First-principles data

* Sc2Se3 in C2/m: a calculation of effective masses (r²SCAN on HSE06+D3's structure, without spin-orbit coupling) lowest hole effective mass in any crystal direction 0.35 m₀, largest principal effective mass of holes 0.56 m₀, VB1–VB2 splitting at the VBM 0.03 eV, minimum energy separation to the next conduction band for states near the CBM 0.66 eV, smallest energy separation to the next band among states near the valence band maximum 0.00 eV, r2SCAN mean effective mass m* of the heavier carrier type 0.46 m₀
* CuSbTe2 in P63mc: a calculation of effective masses (r²SCAN on HSE06's structure, without spin-orbit coupling) lowest hole effective mass in any crystal direction 0.598 m₀, largest principal effective mass of holes 0.779 m₀, VB1–VB2 splitting at the VBM 0.25 eV
* Pb2MoO5 in C2/m: GGA-PBEsol lowest hole effective mass in any crystal direction 1.37 m₀, largest principal effective mass of holes 40.98 m₀, hole density-of-states effective mass 4.29 m₀, VB1–VB2 splitting at the VBM 0.38 eV, smallest energy separation to the next band among states near the valence band maximum 0.22 eV, depth of the highest opposite-spin valence state below the valence band maximum 0.00 eV
* Te2ICl in C2/m: a calculation of effective masses (r²SCAN on HSE06+D3's structure, without spin-orbit coupling) lowest hole effective mass in any crystal direction 0.42 m₀, largest principal effective mass of holes 3.14 m₀, VB1–VB2 splitting at the VBM 0.10 eV, minimum energy separation to the next conduction band for states near the CBM 0.36 eV, smallest energy separation to the next band among states near the valence band maximum 0.01 eV, r2SCAN mean effective mass m* of the heavier carrier type 0.84 m₀
* γ-GeSi2N4: a calculation of effective masses (r²SCAN on HSE06's structure, without spin-orbit coupling) lowest hole effective mass in any crystal direction 0.84 m₀, largest principal effective mass of holes 0.84 m₀, VB1–VB2 splitting at the VBM 0.51 eV, minimum vertical separation between the two lowest conduction bands near the CBM (r2SCAN) 0.31 eV, smallest energy separation to the next band among states near the valence band maximum 0.00 eV
* NaAlSnS4 in I-4: r²SCAN lowest hole effective mass in any crystal direction 0.82 m₀, largest principal effective mass of holes 1.85 m₀, hole density-of-states effective mass 1.28 m₀, VB1–VB2 splitting at the VBM 0.39 eV, smallest energy separation to the next band among states near the valence band maximum 0.31 eV, depth of the highest opposite-spin valence state below the valence band maximum 0.00 eV
* TlF in Pbcm: a calculation of effective masses (r²SCAN on HSE06's structure, without spin-orbit coupling) lowest hole effective mass in any crystal direction 2.85 m₀, largest principal effective mass of holes 3.71 m₀, VB1–VB2 splitting at the VBM 0.20 eV, minimum energy separation to the next conduction band for states near the CBM 0.00 eV, smallest energy separation to the next band among states near the valence band maximum 0.00 eV, r2SCAN mean effective mass m* of the heavier carrier type 3.19 m₀
* LaSnSbO6 in R3: a calculation of effective masses (r²SCAN on HSE06's structure, without spin-orbit coupling) lowest hole effective mass in any crystal direction 2.03 m₀, largest principal effective mass of holes 2.52 m₀, VB1–VB2 splitting at the VBM 0.65 eV, minimum energy separation to the next conduction band for states near the CBM 2.82 eV, smallest energy separation to the next band among states near the valence band maximum 0.25 eV
* cubic spinel Zn2GeO4: a calculation of effective masses (r²SCAN on HSE06's structure, without spin-orbit coupling) lowest hole effective mass in any crystal direction 2.29 m₀, largest principal effective mass of holes 2.29 m₀, VB1–VB2 splitting at the VBM 0.00 eV, minimum energy separation to the next conduction band for states near the CBM 1.92 eV, smallest energy separation to the next band among states near the valence band maximum 0.00 eV, energy separation between the CBM and the opposite-spin conduction band edge 0.00 eV
* GaTeCl in P3m1: a calculation of effective masses (r²SCAN on HSE06+D3's structure, without spin-orbit coupling) lowest hole effective mass in any crystal direction 0.47 m₀, largest principal effective mass of holes 3.82 m₀, VB1–VB2 splitting at the VBM 0.00 eV, minimum energy separation to the next conduction band for states near the CBM 1.43 eV, smallest energy separation to the next band among states near the valence band maximum 0.00 eV
* CaGaSiN3 in Cc: a calculation of effective masses (r²SCAN on HSE06's structure, without spin-orbit coupling) lowest hole effective mass in any crystal direction 1.49 m₀, largest principal effective mass of holes 6.34 m₀, VB1–VB2 splitting at the VBM 0.18 eV, minimum energy separation to the next conduction band for states near the CBM 0.13 eV, smallest energy separation to the next band among states near the valence band maximum 0.05 eV
* Na2MnI2Br2 in Cmmm: r²SCAN+U lowest hole effective mass in any crystal direction 0.34 m₀, VB1–VB2 splitting at the VBM 0.62 eV
* LiScO2 in I41/amd: a calculation of effective masses (r²SCAN on HSE06's structure, without spin-orbit coupling) lowest hole effective mass in any crystal direction 1.20 m₀, largest principal effective mass of holes 3.70 m₀, VB1–VB2 splitting at the VBM 0.00 eV, minimum energy separation to the next conduction band for states near the CBM 0.83 eV, smallest energy separation to the next band among states near the valence band maximum 0.00 eV
* AcZn3N3 in R-3c: a calculation of effective masses (r²SCAN on HSE06's structure, without spin-orbit coupling) lowest hole effective mass in any crystal direction 0.85 m₀, largest principal effective mass of holes 0.94 m₀, VB1–VB2 splitting at the VBM 0.49 eV, minimum energy separation to the next conduction band for states near the CBM 1.70 eV, smallest energy separation to the next band among states near the valence band maximum 0.31 eV, r2SCAN mean effective mass m* of the heavier carrier type 0.90 m₀